Calculated properties

With optB88-vdW//r²SCAN+rVV10, we obtain for the reaction [C6H5FN]* + HfCl4 → Cl* + [C6H5FN]HfCl3 at a full inhibitor layer of FC6H4NH2 (bound by FC6H4NH2 + OH* → C6H5NF* + H2O; 3.3 per nm²), less one molecule per cell, on a-HfO2 with an OH site density of 6.7 sites/nm² (slab cell with a surface area of 1.19 nm²) (remark: not checked against measurements; one patch of a glass that a learned potential made) a reaction energy (from the separated reactants to the separated products) of 0.07 eV.